Calculated properties

* Ba1 Ca1 Pt1(100) surface [P4/nmm, No. 129], d<sub>slab</sub> = 11.8 Å: BEEF-vdW (remark: doubtful: it includes the strain energy of another functional's geometry) surface energy 0.4 J/m2
* Co1 Hf1 Ni4 [F-43m, No. 216]: mBEEF density of states within about 0.4 eV of the Fermi level 0.673 states/eV per atom, spin polarisation near the Fermi level -31.20 %, largest spin moment on one atom 1.803 μB
* Sc2W2C3 [C2/m], (001) surface, 10.3 Å film: r2SCAN meta-GGA mean distance to the nearest neighbour 2.085 Å, distance between the film's outermost nuclei 8.466 Å, shortest distance between two atoms 1.919 Å
* Ga2 La2 Mg1, slab model of the (100) surface, around 8 Å in thickness, indices relative to the ordered structure's axes, outermost Ga exchanged for Si: GGA-PBEsol density of states within about 0.2 eV of the Fermi level 0.806 states/eV per atom
* Ni7 Pd3 [P-6m2, No. 187]: HISS density of states within about 0.4 eV of the Fermi level 0.297 states/eV per atom, spin polarisation near the Fermi level -33.45 %, largest spin moment on one atom 1.280 μB
* S2 Se6 Ta1 W3 [P-6m2, No. 187], substitutional arsenic impurity at the selenium site (site 1 of 3), 1 of 18 replaced: rVV10 substitution energy 1.6 eV
* Ir3 Ru1(0001) surface [P6<sub>3</sub>/mmc, No. 194], d<sub>slab</sub> = 10.9 Å: r2SCAN meta-GGA work function 5.5 eV
* thallium manganese trichloride(010) surface [Pnma, No. 62], d<sub>slab</sub> = 5.6 Å: GGA-PBEsol surface energy 0.2 J/m2
* AuInSn [P63mc]: r²SCAN+SOC density of states within about 0.4 eV of the Fermi level 0.384 states/eV per atom
* Al1 Zn3(110) surface [P4/mmm, No. 123], d<sub>slab</sub> = 5.9 Å: HSE06 hybrid DFT (remark: doubtful) density of states within about 0.2 eV of the Fermi level 0.405 states/eV per atom
* Mg3TaPd4 [P4/mmm]: HSE06 hybrid DFT (remark: doubtful: it includes the strain energy of another functional's geometry) formation energy -0.7 eV/atom
* Ti3TaRu4 [P4/mmm]: GGA-PBEsol volume 14 Å³/atom